| formula | symmetry | case | functional | remark | result |
|---|---|---|---|---|---|
| originally bare monoclinic HfO$_2$($\bar{1}$11) to which HF has been added at 0.8 per nm² | - | recoil ejection of Hf from the surface, kick along the outward normal to the Hf atom, which has 6 Hf-O and 1 Hf-F bonds to the surface and lies 1.71 Å below the highest atom, 1.31 nm² cell at 0 K | r2SCAN+rVV10 on r2SCAN geometries | not checked against measurements | unrelaxed removal energy of neutral Hf (all atoms fixed) 26.42 eV |
| interstitial Au in amorphous Ta$_{40}$W$_{35}$Si$_{25}$ | - | relaxed from the largest voids, mean over sites | r²SCAN | this method missed its lab check; a learned potential made the glass; other atoms move most in some hops; the glass settled further at some sites; single hops understate the barrier to diffusion | smallest single-jump activation barrier 1.18 eV; saddle-point energy of the lowest-barrier hop relative to bulk Au 2.42 eV |
| gas-phase dissociative ionization e⁻ + Ti(NH2)(NMe2) → Ti(NH2) + NMe2⁺ (rearranged) + 2 e⁻ | - | - | PBE0-D3(BJ)//ωB97X-D3(BJ) | not checked against measurements; a structure keeps a stray imaginary mode | thermochemical reaction threshold ΔE(0 K) 9.32 eV |
| polar orthorhombic HfO$_2$ (space group 29) with cation-site La at 6.25% and compensating O vacancies on 1.56% of the O sublattice | - | (111) film at +3% biaxial strain, one quasi-random Hf30La2O63 cell, lowest unconstrained path found for polarization reversal in 32 formula units | PBEsol | not checked against measurements; its saddle is one of uniform reversal | polarization switching barrier 31.1 meV per formula unit |
| hexagonal La$_2$O$_3$ | - | yttrium–nitrogen complex (Y$_{La}$–N$_{O}$), charge 0, spin 1/2, on the O site with 6 La at a mean 2.73 Å, about Cs symmetry, nucleus: O with 4 La at 2.36 to 2.45 Å, 5.01 Å from the atom with the most spin, mean of 2 alike | PBEsol on HSE06 geometries | - | isotropic ¹⁷O hyperfine constant A$_{iso}$ -1.97 MHz; ¹⁷O anisotropic hfi parameter (A∥ − a)/2 -1.89 MHz; quadrupolar coupling constant χ of oxygen-17 -0.53 MHz; site spin magnetisation (Voronoi-cell integration) 0.012 electrons |
| Ti2N | P42/mnm | Sb on N's site | RPBE on r2SCAN geometries | not checked against measurements | Sb impurity formation energy, referenced to bulk Sb and N$_2$ 8.11 eV |
| cubic Mo$_3$Al | No. 223 | gold substituting for aluminum, rich limits set by the pure elements or spontaneous vacancies, ignoring other compounds | r²SCAN | not checked against measurements | Au impurity formation energy in the Mo-rich limit, referenced to bulk Au 0.72 eV; Au impurity formation energy in the Al-rich limit, referenced to bulk Au 1.74 eV |
| Si(100)-2×1 saturated with one NH$_2$ and one H per dimer (NH$_2$ groups aligned on one side of the row) | - | band of the symmetric N-H stretch of NH2 bonded to Si (2 modes per cell) at the reacting site before the step N-H* + Hf(NEtMe)4 → N-Hf(NEtMe)3* + HNEtMe, 1.2 nm² cell | PBEsol | not checked against measurements; rough, from few k-points | IR intensity per cell summed over both in-plane directions 15 km/mol |
| SiO2 on the polar faces of 4H-SiC | - | O atom (bonded to 2 Si at 1.64 to 1.66 Å with an angle of 163°; 3.5 Å from the defect's centre; 1.0 Å into the amorphous SiO2 from the interface at the Si face (0001) of 4H-SiC) at an O vacancy with added F (charge +1; 0.9 Å into the amorphous SiO2 from the interface at the Si face (0001) of 4H-SiC) in a stack | r2SCAN ΔSCF on HSE06 geometries | atoms' shifts narrowly missed their lab check; one small model of the interface | O 1s binding energy shift relative to the average inside the defect-free amorphous SiO$_2$ -0.04 eV |
| H in place of one Cu atom 1.8 Å below the Cu(100) surface | - | H sits at the side of the vacancy, whose formation is included | r2SCAN+rVV10 on rescaled rev-vdW-DF2 geometries | the same calculation in rev-vdW-DF2 missed its lab check on pure metals | E$_{sub}$(H_Cu), references ½ H$_2$ gas and solid Cu 0.51 eV; ΔE$_{seg}$ (this site minus the equivalent site at 5.4 Å depth) -0.80 eV |
| wurtzite AlN | P63mc | Mg on Al's site next to O on N's site, charge +1, spin 1/2, about Cs symmetry, nucleus: Al with 4 N at 1.87 to 1.91 Å, 1.91 Å from the atom with the most spin, mean of 2 alike | HSE06 | the isotropic part lacks core polarization | aluminum-27 A-tensor principal value closest to zero -23.8 MHz; intermediate-magnitude principal value of the ²⁷Al hyperfine tensor -26.2 MHz; largest-magnitude principal value of the ²⁷Al hyperfine tensor -27.1 MHz |
| cluster of 2 Co atoms on the bare InP(110) surface | - | lowest form found, including any reaction with the surface | PBEsol | the same calculation in r2SCAN+rVV10 missed its lab check; an atom lies within the surface; it reacts with the surface, and a lower structure may well be missing | E$_b$ = [n E$_{adatom}$/slab − E$_{cluster}$/slab − (n − 1) E$_{slab}$]/n 0.57 eV |
| SiF$_2$CH$_3$(ads) → CH$_3$(ads) + SiF$_2$(ads) on Mo/Si-terminated t-MoSi$_2$(110) | - | - | harmonic transition-state theory on optB88-vdW//rev-vdW-DF2 | the same calculation in rev-vdW-DF2 missed its lab check on barriers | 200 °C forward rate constant, log10(k/s⁻¹) 2.0; 300 °C forward rate constant, log10(k/s⁻¹) 3.8; 400 °C forward rate constant, log10(k/s⁻¹) 5.0; log10 k$_b$ (s⁻¹ per site, unit coverages) at 300 °C 8.6 |
| interstitial H in amorphous In-Ge oxide (In:Ge = 5:1) | - | 155-atom sample no. 4 | r²SCAN | a learned potential made the glass; not checked against measurements; the RPA puts such levels lower in energy | (+1/-1) transition level below the conduction band minimum (most stable site for each charge state, hydride only for charge -1) -1.25 eV |
| the reaction Al(CH3)* → Al* + CH3* on Al-terminated Al3Ta(110) precovered with 17.2 Al per nm² | - | 1.4 nm² cell | rev-vdW-DF2 | this method puts whole depositions too far uphill; the surface itself rearranges | energy of reaction with all species adsorbed separately 0.50 eV |
| Gd-doped, O-deficient tetragonal ZrO$_2$ (P42/nmc) with Gd on 12.5% of cation sites and compensating vacancies on 3.12% of O sites | - | clamped to the polar phase's (001) plane at 0% biaxial strain, in its own lowest orientation, one quasi-random Zr28Gd4O62 cell | r²SCAN | the same calculation in r2SCAN+rVV10 missed its lab check; a more distorted form of the stress-free polar phase is lower; the tetragonal cell is distorted, and is tetragonal only on average | total energy relative to the ferroelectric orthorhombic (Pca2_1) film -23.1 meV per formula unit |